Computed values

AM05 gives the (11-20) trigonal ordered Hg<sub>0.5</sub>Zn<sub>0.5</sub>S surface [P3m1] (7.9 Å film) a calculated energy gap of 1.85 eV.
rev-vdW-DF2 predicts that the (100) monoclinic Mo<sub>3</sub>Ag<sub>2</sub> surface [C2/m] (20.4 Å film) has a calculated energy gap of 0.00 eV.
PBE+D3(BJ) predicts that a Zn<sub>Ga</sub> center in beta-gallium(II) sulfide (under +0.8% of biaxial strain in the (0001) plane, 1 in 16) has a unit-cell edge length a of 3.617 Å, a c of 15.19 Å, an average distance from the dopant site to its 4 nearest neighbors of 2.349 Å and a change in average atomic volume of -1.710 %.
r2SCAN predicts that a Ga<sub>Zn</sub> center in trigonal MgCdZnTe<sub>3</sub> [P3m1] (1 in 4) (remark: doubtful: the moment doesn't fit the electron count, so bands are partly filled on this k-mesh) has a calculated largest energy gap near the Fermi level of 0.623 eV and a calculated energy gap between occupied and unoccupied states of 0.000 eV.
PBE predicts that a neutral Ag<sub>i</sub> center in hexagonal LiAg<sub>3</sub> [P6<sub>3</sub>/mmc] (under +3% of biaxial strain in the (0001) plane, 24-atom cell) (remark: doubtful) has a DOS within ~0.4 eV of E<sub>F</sub> of 0.241 states/eV per atom.
r²SCAN+D3(BJ) predicts that the (11-20) surface of Li3N [P6/mmm] (12.6 Å film) has an EA of 2.68 eV.
PBEsol gives the (110) tetragonal ordered Hf<sub>0.5</sub>Ti<sub>0.5</sub>O<sub>2</sub> surface [I4<sub>1</sub>/amd] (7.1 Å film) an EA of 4.45 eV.
TPSS gives SnGeSi [P3m1] a DOS within ~0.4 eV of E<sub>F</sub> of 0.075 states/eV per atom.
rev-vdW-DF2 predicts that a neutral Sb<sub>i</sub> center in rhombohedral GeSb<sub>2</sub>S<sub>4</sub> [R3m] (28-atom cell, from the pure elements) has a ΔE<sub>f</sub> of 2.08 eV.
PBE gives TiTaC [P3m1] a DOS within ~0.2 eV of E<sub>F</sub> of 0.971 states/eV per atom and a mean carrier speed at the Fermi energy of 2.663 10⁵ m/s.
PBE+D4 gives the (110) B1 lutetium monoselenide surface (15.9 Å film) a DOS within ~0.2 eV of E<sub>F</sub> of 0.608 states/eV per atom.
revPBE gives a Ga<sub>Ti</sub> center in cubic titanium dioxide [Fd-3m] (1 in 8) (remark: doubtful: it includes the strain energy of another functional's geometry) a ΔE<sub>sub</sub> of 6.25 eV.
PBE predicts that a 2D slab of ordered TaMoSe<sub>2.5</sub>S<sub>1.5</sub> has a calculated energy gap of 0.00 eV.
r2SCAN predicts that a Cu<sub>Ni</sub> center in tetragonal lutetium nickel borocarbide [I4/mmm] (25% Cu) (remark: doubtful: the average over energy may be far from the value at the Fermi level itself, and can even change the other way) has a DOS within ~0.4 eV of E<sub>F</sub> of 0.435 states/eV per atom.
PBEsol predicts that a neutral V<sub>S</sub> center in a sheet of tungsten disulfide (36-atom cell) has an EA of 4.37 eV.
PET-OMat-S (machine-learned potential) gives orthorhombic Si<sub>3</sub>C [Imm2] a K<sub>0</sub> of 125 GPa.
PBEsol gives the (001) scheelite-type lutetium orthovanadate surface [I4<sub>1</sub>/a] (8.2 Å film) an EA of 4.88 eV.
LDA gives the (0001) trigonal TiW<sub>2</sub> surface [P-3m1] (8.2 Å film) (remark: doubtful: it includes the strain energy of another functional's geometry) a surface energy of 4.18 J/m2.
PET-OMat-S (machine-learned potential) gives Ti3Cr3S [Cm] a lowest optical phonon frequency at Γ (imaginary shown as negative) of 42.91 cm-1.
r2SCAN gives the (11-20) surface of ZrNbN2 [P-6m2] (7.7 Å film) a surface energy of 2.51 J/m2.
PBE+D3(BJ) gives monoclinic In<sub>2</sub>GaSe<sub>2</sub>S [Cm] a unit-cell edge length a of 19.76 Å, a unit-cell parameter b of 3.884 Å, a c of 9.319 Å, a mass density of 5.076 g/cm³, a mean NN distance of 2.526 Å and a conventional unit-cell parameter β of 116.4 °.
PET-OMat-S (machine-learned potential) predicts that the (10-10) 2H-LiNbS<sub>2</sub> surface [P6<sub>3</sub>/mmc] (14.4 Å film) has a surface energy of 1.28 J/m2.
PBE gives a Te<sub>P</sub> center in cubic aluminum phosphide (1 in 16) a unit-cell edge length a of 5.538 Å, an average distance from the dopant site to its 4 nearest neighbors of 2.703 Å and a change in average atomic volume of 1.804 %.
LAK predicts that the (001) tetragonal barium peroxide surface [I4/mmm] (6.8 Å film) has a calculated direct band gap of 3.109 eV.